{"compound": "Ti", "space_group": "P63/mmc", "system": "freestanding 2.32-nm-thick (0001)-oriented thin film, thickness of 10 atomic planes", "method": "PBEsol on rescaled r2SCAN geometries", "remark": "not checked against measurements", "excess energy over the bulk crystal (0 K) [eV/atom]": 0.198, "excess energy per nominal surface area (0 K) [J/m²]": 2.17}
{"compound": "4H-SiC(000-1), with one H on each top C atom", "system": "etch step (*Si)3CH + NF2(g) → (*Si)3C• + NHF2(g) (NF2• taking H), 0.98 nm² cell", "method": "RPBE//r2SCAN+rVV10", "remark": "not checked against measurements; on the hexagonally stacked one of this polytype's two terraces", "adsorption energy before reaction (negative if bound) [eV]": 0.04, "reaction energy (from the separated reactants to the separated products) [eV]": 1.06}